Formula  Symmetry  Functional  Remark  Alloy formation enthalpy from the R-3m parent compounds KHCl2 and NaHCl2 [meV per atom]
monoclinic NaK2H3Cl6  C2/m  LDA  doubtful: it includes the strain energy of another functional's geometry  2.142